{"compound": "gas-phase protolysis of nickel acetylacetonate, Ni(acac)2, by HI to give Ni(acac)I + Hacac (enol)", "system": "Hacac: acetylacetone (enol), acac: acetylacetonate", "method": "PBE0-D3(BJ)//ωB97X-D3(BJ)", "remark": "the same calculation in ωB97M-V missed its lab check on transition metals' reaction enthalpies; a ground state's spin is unsure", "reaction enthalpy ΔHr (298 K) [kJ mol⁻¹]": -0.3}
{"compound": "MgO", "system": "magnesium-site platinum (PtMg), overall spin moment 2 μB when the defect charge is 0, 1 μB when it is -1", "method": "HISS", "remark": "such values missed their lab check", "free-to-bound emission linewidth at 0 K (hole capture in charge state -1) [eV]": 0.71}
{"compound": "hexagonal Ti", "space_group": "P63/mmc", "system": "Ca replacing Ti at the I2 fault, (0001) plane,", "method": "PBEsol on r2SCAN geometries", "remark": "not checked against measurements", "segregation energy at the site closest to the fault plane (negative = bound) [eV]": -0.131}
{"compound": "SiH3* on Si-terminated tetragonal WSi2(112) precovered with 7.2 Si*/nm²", "system": "slab cell with a surface area of 1.24 nm²", "method": "RPBE//rev-vdW-DF2", "remark": "the same calculation in rev-vdW-DF2 missed its lab check on clean surfaces; the surface itself rearranges; an adsorbed state may be short-lived", "change in E_ads with respect to the pristine surface (positive = less strongly bound) [eV]": 0.23}
{"compound": "Mo", "space_group": "Im-3m", "system": "randomly placed Rh atoms on Mo sites, 12.0 per 100 lattice sites", "method": "DFT-PBEsol", "DOS at EF [states/(eV atom)]": 0.80}
{"compound": "surface reaction RhH(CO)4(ads) → RhH(CO)3(ads) + CO(ads) on Rh(111) at an initial CO coverage of 7.9 nm⁻²", "system": "slab cell with a surface area of 1.01 nm²", "method": "harmonic transition-state theory on r2SCAN+rVV10//rev-vdW-DF2", "remark": "the same calculation in rev-vdW-DF2 missed its lab check on clean surfaces' barriers; a bond is so stretched that an adsorbate may be little more than its pieces; a ligand is bound by another atom than usual; a pose with a barely broken bond is lower; an adsorbed state may be short-lived; the saddle has no imaginary mode on a rigid slab; the slab's lower magnetic state isn't used; may be too fast, as any rise to the separated fragments isn't counted", "log10 of the forward rate constant in s⁻¹ at 200 °C": 12.6, "log10 of the forward rate constant in s⁻¹ at 300 °C": 12.6, "log10 of the forward rate constant in s⁻¹ at 400 °C": 12.6}
{"compound": "BN", "space_group": "F-43m", "system": "interstitial Au, in the lowest form on its migration path", "method": "DFT-PBEsol", "remark": "not checked against measurements", "relaxation volume of the defect with charge -1, electron chemical potential at the VBM [Å3]": 26.2, "V_rel (q = -1, EF = CBM) [Å3]": 25.8}
{"compound": "CdTe", "system": "cadmium monovacancy (VCd), overall spin moment 1 μB when the defect charge is -1, 0 μB when it is -2", "method": "HSE06 + one-dimensional multiphonon theory", "remark": "one charge is never the lowest (negative U); from an extrapolated curve; near or past the s-wave limit, so it only shows fast capture; such values missed their lab check badly, and real capture can be far faster", "direct multiphonon hole capture cross-section at 300 K, charge state -2 [cm²]": 9e-14, "direct multiphonon hole capture cross-section at 450 K, charge state -2 [cm²]": 1.9e-13, "direct multiphonon hole capture coefficient at 300 K for the defect in charge state -2 [cm³/s]": 1.2e-06, "local Arrhenius activation energy of the cross-section for capturing a hole at charge -2, near 300 K [eV]": 0.06}
{"compound": "wz-Zn0.67Mg0.33O with Ce and compensating vacancies on 2.08% and 2.08% of the cation lattice sites, respectively", "system": "fully relaxed, one Zn30Mg16CeO48 SQS, uniform switching through the layered hexagonal (P6_3/mmc) structure", "method": "DFT-r2SCAN", "remark": "not checked against measurements", "energy of the switched state relative to the initial state, with the dopant sites unchanged [meV per formula unit]": 0.9, "spontaneous polarization Ps (half the switched charge along c) [μC cm⁻²]": 85.1}
{"compound": "chlorine-passivated Si0.5Ge0.5(100)-2×1 surface with a single Cl bonded to every dimer atom", "system": "etch step (*Si)2SiCl2 + HCl(g) → (*Si)SiCl3 + *SiH (HCl breaking the Si-Si back bond; once the site has reacted with 1 Cl2), scission of the 2.33 Å bond at the Si center initially coordinated by Cl (2.04 Å), Cl (2.06 Å), Si (2.33 Å) and Si (2.33 Å), 1.22 nm² cell", "method": "r2SCAN+rVV10", "remark": "includes the strain of a crowded layer; one random arrangement of the alloy", "difference in outward supercell dipole between the transition state and the starting surface (TS minus surface) [e Å]": 0.12, "Hirshfeld charge of the reacting Cl in the TS [e]": 0.04, "Hirshfeld charge of the reacting H in the TS [e]": 0.02, "μ⊥(products adsorbed) − μ⊥(initial surface) per cell, positive toward the vacuum [e Å]": 0.04}
{"compound": "Ce(C2H4NO2)(H2O)6²⁺ (aq)", "system": "dodecahedral, doublet, ligand bound by 1 O on N and 1 carbonyl O, protonated at amide N; ligand, in any protonation state: acetohydroxamate", "method": "ωB97M-V/SMD//B3LYP-D4 with no outer waters", "orbital energy of the HOMO [eV]": -8.628, "E(LUMO) (may correspond to a diffuse state) [eV]": 0.242, "ΔG_solv (implicit solvent) [kJ mol⁻¹]": -899.5, "dipole moment μ about the centre of mass [D]": 12.74}
{"compound": "amorphous SiO2 with one OH group to six Si (modelled as Si36O75H6)", "system": "reaction Si-OH + HBr → Si-Br + H2O of one molecule with one Si-OH bond, mean over 3 typical bonds", "method": "r2SCAN on r2SCAN+rVV10 geometries", "remark": "the same calculation in r2SCAN+rVV10 missed its lab check on reaction energies; the glass is a bond-switching model; at some sites it includes a lasting rearrangement of the glass", "reaction energy E_rxn (w.r.t. the isolated molecule and bare glass, by-product outgassed, negative if downhill) [eV]": 0.67}
{"compound": "hydroxylated monoclinic ZrO2(-111), with 4.5 bridging OH per nm²", "system": "surface Zr atom (bonded to 6 O, and to N of the adsorbate; 1.5 Å below the adsorbate-free surface's top heavy atom) beside intact adsorbed SiH2(NEt2)2, coverage 0.75 per nm²", "method": "r2SCAN ΔSCF on r2SCAN+rVV10 geometries", "remark": "its lab check passed, but had no case like this; a bond of the surface opens; less sure for a transition metal in a compound", "ΔEB(Zr 3d5/2) relative to the substrate line [eV]": -0.20, "Zr 3d5/2 core-level shift excluding final-state screening, relative to the same line of the substrate [eV]": -0.21, "final-state (screening) contribution to the Zr 3d5/2 binding energy shift from the substrate line [eV]": 0.01}
{"compound": "amorphous In-Ga-Zn-O (In:Ga:Zn = 4:1:1)", "system": "O atom (bonded to 3 In; 2.79 Å from the defect) at an O vacancy (charge +2; the missing O was bonded to 4 In; nearest metals In at 2.0 Å, In at 2.6 Å, In at 2.6 Å, In at 2.7 Å and In at 3.6 Å)", "method": "HSE06 on r2SCAN geometries", "remark": "such values missed their lab check; a learned potential made the glass; includes a lasting rearrangement of the glass", "¹⁷O quadrupole coupling C_Q (eQV_zz/h) [MHz]": 4.95}
{"compound": "an extra Pd atom in amorphous Ta50N32O18", "system": "relaxed from the largest voids, mean over sites", "method": "DFT-r2SCAN", "remark": "a learned potential made the glass", "Bader charge of Pd at rest [e]": -0.50, "Bader atomic volume of Pd in the relaxed resting position [Å3]": 18.6, "magnetic moment of Pd at its equilibrium site [Bohr magnetons]": 0, "minimum interatomic distance to Pd at its resting site [Å]": 2.24}
{"compound": "hydroxylated wurtzite ZnO(0001) with a bridging OH density of 5.6 × 10¹⁴ cm⁻²", "system": "surface O atom (bonded to H and Zn; accepting an H bond from O; 0.7 Å above the adsorbate-free surface's top heavy atom) beside reacted H2O2 (split into HO2 (on Zn) and H (on O)), adsorbate coverage of 0.92 per nm²", "method": "r2SCAN ΔSCF on r2SCAN+rVV10 geometries", "remark": "the slab has an unscreened polarization field; other products may be lower", "final-state (screening) contribution to the O 1s binding energy shift from the substrate line [eV]": 1.43}
{"compound": "the gas-phase dissociative ionization e⁻ + SnCl2(NMe2) → SnCl2⁺ + NMe2 + 2 e⁻", "method": "CCSD(T)//ωB97X-D3(BJ)", "remark": "not checked against measurements", "thermochemical threshold at 0 K [eV]": 11.06}
{"compound": "hexagonal TaSi2", "space_group": "P6222", "system": "V impurity, element-rich limits at μi = μi(pure element) or where a vacancy formation energy reaches zero, other compounds neglected", "method": "RPBE on r2SCAN geometries", "remark": "not checked against measurements", "activation energy for interstitial diffusion at equilibrium under Ta-rich conditions, referenced to the most stable site [eV]": 4.75, "activation energy for interstitial diffusion at equilibrium under Si-rich conditions, referenced to the most stable site [eV]": 6.08}
{"compound": "amorphous indium gallium oxide with an atomic In:Ga ratio of 1:2", "system": "O atom (bonded to 1 In and 3 Ga; to 1 In and 2 Ga without the defect; 3.33 Å from the defect) at an O vacancy (charge +2; the missing O was bonded to 3 Ga; nearest metals Ga at 1.9 Å, Ga at 2.2 Å, Ga at 2.6 Å, In at 2.8 Å and Ga at 3.1 Å)", "method": "HSE06 on r2SCAN geometries", "remark": "such values missed their lab check; a learned potential made the glass; includes a lasting rearrangement of the glass; the sign means little, as η is near 1", "¹⁷O quadrupole coupling C_Q (eQV_zz/h) [MHz]": -1.85}
{"compound": "alpha-Al2O3", "system": "aluminum-site carbon neighboring aluminum-site zinc (CAl–ZnAl), charge +2, spin 1, about C1 symmetry, nucleus: O with 4 Al at 1.88 to 2.05 Å, 4.48 Å from the atom with the most spin", "method": "DFT-HSE06", "principal component of A(¹⁷O) with the smallest absolute value [MHz]": 1.72, "¹⁷O A-tensor eigenvalue of intermediate magnitude [MHz]": 1.91, "¹⁷O HFC principal value Aii (greatest in magnitude) [MHz]": -44.1, "core-polarization contribution to the ¹⁷O isotropic hyperfine coupling constant [MHz]": 12.8}
{"compound": "gaseous TaMe4", "system": "name: tetramethyltantalum", "method": "binary-encounter-Bethe (BEB) theory on G0W0 levels//ωB97X-D3(BJ)", "remark": "not checked against measurements; a structure keeps a stray imaginary mode", "σ_ion (total, electron impact, 50 eV) [Å²]": 19.5, "σ_ion (total, electron impact, 70 eV) [Å²]": 20.1, "σ_ion (total, electron impact, 100 eV) [Å²]": 19.1, "σ_ion (total, electron impact, 200 eV) [Å²]": 14.7, "σ_ion (total, electron impact, 500 eV) [Å²]": 8.46, "σ_ion (total, electron impact, 1000 eV) [Å²]": 5.08}
{"compound": "a Ga dangling bond (backed by three N) with added OH near the interface of SiO2 on the polar faces of Al0.25Ga0.75N", "system": "0.5 Å into the Al0.25Ga0.75N from interface 1, the metal face, (0001), of Al0.25Ga0.75N against SiO2", "method": "HISS", "remark": "one site in one model; the site was built around H, so may be tight; a lower structure may be missing; the passivant also bonds to other atoms; not checked against measurements", "energy released on binding a free OH radical (positive if bound), charge 0 throughout [eV]": 5.38, "OH binding energy (positive = bound), free-radical reference, Fermi level at the top of the Al0.25Ga0.75N valence band [eV]": 1.77, "ΔEb (positive if bound) vs. free •OH, EF = (E_VBM + E_CBM)/2 of Al0.25Ga0.75N [eV]": 4.07, "binding energy (bound if positive) w.r.t. the free OH radical, n-type limit with EF at the CBM of Al0.25Ga0.75N [eV]": 5.04}
{"compound": "HfZrO4", "space_group": "Pc", "system": "C on O's site next to Sr on Hf's site, polar orthorhombic phase, Hf and Zr in alternate (001) planes, charge -1, spin 1/2, on the O site with 2 Hf and 1 Zr at a mean 2.11 Å, about C1 symmetry, nucleus: Sr with 7 O at 2.36 to 3.06 Å and 1 C at 2.61 Å, part of the defect, 2.61 Å from the atom with the most spin", "method": "r2SCAN on HSE06 geometries", "nuclear quadrupole coupling constant of ⁸⁷Sr [MHz]": -62.7, "net spin within the atom's Voronoi cell [electrons]": 0.007}
{"compound": "CH3OH adsorbed on Ir(111) precovered with hexafluoroacetylacetonate at 1.9 per nm²", "system": "1.61 nm² cell, hfac: hexafluoroacetylacetonate", "method": "rev-vdW-DF2", "d(O_ads–Ir_surf), shortest [Å]": 2.17, "d(C–H) in the adsorbate [Å]": 1.10, "d(C–O) in the adsorbate [Å]": 1.45, "d(O–H) in the adsorbate [Å]": 1.00}
{"compound": "inner-sphere complexation of [Mg(H2O)6]²⁺ with Br⁻ in water to give [MgBr(H2O)5]⁺ and H2O", "method": "r2SCAN-D4/SMD//B3LYP-D4 with 12 explicit outer waters", "remark": "the same calculation in ωB97M-V/SMD missed its lab check; the method's mean absolute error on like measurements is 2.9 log units", "decadic logarithm of the complexation constant at 25 °C": -3.5}
{"compound": "a shorted capacitor of polar (Pca21) Hf0.5Zr0.5O2 (111) between Pt(111) electrodes", "system": "6 cation planes thick, ordered alloy, fcc Pt strained to fit the film, abrupt single-domain model, polarization counted from cubic fluorite, with Nb in place of all the outermost cations and 1/2 O added for each outermost cation at its top interface, at the top electrode", "method": "RPBE on r2SCAN+rVV10 geometries", "remark": "the same calculation in r2SCAN+rVV10 missed its lab check; an electrode reconstructed; rough, as the potential in the film isn't linear; includes any change in the interface's bonding", "electron barrier change ΔΦn upon polarization switching (away from the electrode minus toward it) [eV]": 0.02}
{"compound": "amorphous InGaZnO4 with a low mass density of 5.53 g cm⁻³", "system": "In atom (bonded to 5 O; 3.46 Å from the defect) at interstitial H (charge +1; as a hydroxyl; nearest metals In at 2.5 Å, In at 2.6 Å, Ga at 2.9 Å, In at 3.2 Å and In at 3.5 Å)", "method": "LAK on r2SCAN geometries", "remark": "such values missed their lab check, which had only other elements; a learned potential made the glass", "¹¹⁵In quadrupole coupling C_Q (eQV_zz/h) [MHz]": -138}
{"compound": "oxygen ingress at the (10-11) face of ruthenium", "system": "7 O adatoms per cell (10.6 per nm²), the least tightly bound one going from its lowest-energy absorbed state up to 2.15 Å deep to the lowest-energy one 2.15–4.3 Å deep, the rest staying on the surface", "method": "rev-vdW-DF2", "remark": "not checked against measurements; a host atom moved far off its site", "overall barrier height excluding zero-point energy [eV]": 2.00, "ZPE-corrected barrier minus uncorrected barrier [eV]": 0, "kinetic prefactor (300 °C) [s⁻¹]": 5.8e+12}
{"compound": "cubic ordered ZnSe0.25S0.75", "space_group": "P-43m", "system": "selenium-site chlorine (ClSe), chemically ordered alloy", "method": "DFT-HSE06", "remark": "this method missed its lab check", "q_max (stable charge states) [e]": 1, "lowest stable net charge [e]": 0.00}
{"compound": "isolated Co adatom on Ta(110) whose top layer contains Pt at a fraction of 1/4", "method": "transition-state theory on PBEsol with r2SCAN+rVV10's prefactor", "remark": "not checked against measurements; the added element's arrangement is assumed", "single-path hopping rate in the most favorable direction at 25 °C [s⁻¹]": 0.23, "single-path hopping rate in the most favorable direction at 100 °C [s⁻¹]": 110, "single-path hopping rate in the most favorable direction at 250 °C [s⁻¹]": 130000, "single-path hopping rate in the most favorable direction at 400 °C [s⁻¹]": 6.4e+06}
{"compound": "beta-Si3N4", "system": "silicon-site boron neighboring silicon-site carbon (BSi–CSi), N↑ − N↓ equivalent to 1 μB at q = 0 and 0 μB at q = -1, higher-lying local minimum at q = -1", "method": "HISS", "remark": "the pair isn't bound at some charges; such values missed their lab check", "emission FWHM at 0 K for electron capture in charge state 0 [eV]": 0.70, "free-to-bound emission linewidth at 0 K (hole capture in charge state -1) [eV]": 0.67}
{"compound": "the aqueous cleavage of the Si-O bond of SiF3-OSi(OH)3 (a cluster model of SiO2) by HF2⁻", "system": "6 further explicit waters, etchant at 1 mol/L, associative path", "method": "r2SCAN-D4/SMD//B3LYP-D4", "remark": "this method missed its lab check", "reactant-complex free energy at 25 °C, referenced to the free reactants [kJ mol⁻¹]": 2.9, "first transition-state free energy referenced to the reactants at infinite separation (silicon–fluorine bond formation, 25 °C) [kJ mol⁻¹]": 18.1, "Gibbs free energy of the first intermediate (adduct) relative to the separated reactants at 25 °C [kJ mol⁻¹]": -28.1, "G(TS2) − G(separated reactants) for the Si–F bond-forming and H-transfer step at 25 °C [kJ mol⁻¹]": -10.3, "G_rel of intermediate 2 (adduct, 25 °C, reference: reactants at infinite separation) [kJ mol⁻¹]": -46.5, "Gibbs free energy of the third intermediate (adduct) relative to the separated reactants at 25 °C [kJ mol⁻¹]": -50.4}